When Be4Se3O (P-43m) is calculated with RPA@r2SCAN, the ΔEf is -1.27 eV atom⁻¹.

When Sc6NiRu2Ir3 (C2/m) is calculated with HSE06, the ΔEf is -1.00 eV atom⁻¹.

We ran r2SCAN+rVV10 on LiHfPtTl (F-43m) and found that its ΔEf is -0.60 eV atom⁻¹.

When Tl2SnTe (I-42d) is calculated with PET-OMat-S (machine-learned potential), the ΔEf is 0.01 eV atom⁻¹.

When Cd3Se2Te (P3m1) is calculated with PBEsol+D3, the ΔEf is -0.42 eV atom⁻¹.

We ran LDA on CaInGaTe4 (I-4) (remark: doubtful: it includes the strain energy of another functional's geometry) and found that its ΔEf is -0.59 eV atom⁻¹.

We ran AM05 on SrNbO3 (R-3c) and found that its ΔEf is -2.94 eV atom⁻¹.

When Ag2ZnGeSe4 (I-42m) is calculated with TM (remark: doubtful: it includes the strain energy of another functional's geometry), the ΔEf is -0.20 eV atom⁻¹.

We ran r2SCAN+rVV10 on BaAl2AuZn (I4mm) and found that its ΔEf is -0.47 eV atom⁻¹.

When Ga5Sb3Se3 (Pmm2) is calculated with r²SCAN, the ΔEf is -0.41 eV atom⁻¹.

We ran LDA on BaSrTiS4 (P21/m) (remark: doubtful: it includes the strain energy of another functional's geometry) and found that its ΔEf is -1.92 eV atom⁻¹.

When scheelite-type scandium vanadate is calculated with r²SCAN, the ΔEf is -3.15 eV atom⁻¹.

We ran PET-OMat-S (machine-learned potential) on Sc3Ir2Sn3 (P-62m) and found that its ΔEf is -0.77 eV atom⁻¹.

When V4GaC2As (P-6m2) is calculated with HSE06 (remark: doubtful: it includes the strain energy of another functional's geometry), the ΔEf is -0.65 eV atom⁻¹.

When CaPbCdO2I2 (Cm) is calculated with HSE06 (remark: doubtful: it includes the strain energy of another functional's geometry), the ΔEf is -1.49 eV atom⁻¹.

When TiMoN2 (P312) is calculated with r2SCAN-L, the ΔEf is -1.11 eV atom⁻¹.

We ran LDA on Hf2TaVS4Se4 (C2/m) (remark: doubtful: it includes the strain energy of another functional's geometry) and found that its ΔEf is -1.14 eV atom⁻¹.

When Hf2TaS2Se4 (P3m1) is calculated with rSCAN (remark: doubtful: it includes the strain energy of another functional's geometry), the ΔEf is -1.40 eV atom⁻¹.

We ran AM05 on Tl2PbCl4 (C2/m) and found that its ΔEf is -1.01 eV atom⁻¹.

When In2SbSe (P4/mmm) is calculated with TM, the ΔEf is -0.27 eV atom⁻¹.

We ran PET-OMat-S (machine-learned potential) on Pt5In (P-62m) and found that its ΔEf is -0.19 eV atom⁻¹.

We ran r²SCAN on AgAu3In8 (Pm-3m) and found that its ΔEf is -0.24 eV atom⁻¹.

When ordered In0.25Al0.75Sb (I-42m) is calculated with PBEsol, the ΔEf is -0.11 eV atom⁻¹.

We ran r2SCAN+D3(BJ)-ATM on ordered Na0.5Li0.5SnBr3 (R3) and found that its ΔEf is -1.35 eV atom⁻¹.

When AgIn3Sb2Te2 (P-4m2) is calculated with r2SCAN+SOC, the ΔEf is -0.30 eV atom⁻¹.

When ZrVSe3Te (P3m1) is calculated with SCAN (remark: doubtful: it includes the strain energy of another functional's geometry), the ΔEf is -1.05 eV atom⁻¹.

When RhAlBr6 (C2) is calculated with r²SCAN (remark: doubtful: it includes the strain energy of another functional's geometry), the ΔEf is -1.06 eV atom⁻¹.

We ran PBEsol on Rb2K2CdP2 (R-3m) and found that its ΔEf is -0.31 eV atom⁻¹.

We ran PBEsol on NaAgCd4Ga2Se8 (Pm) and found that its ΔEf is -0.58 eV atom⁻¹.

We ran LDA on Ca2ScTaO6 (Fm-3m) and found that its ΔEf is -3.47 eV atom⁻¹.

We ran PBEsol on AgNiSb2 (P-3m1) and found that its ΔEf is -0.14 eV atom⁻¹.

We ran r2SCAN+rVV10 on LaPdAs (I41md) and found that its ΔEf is -1.36 eV atom⁻¹.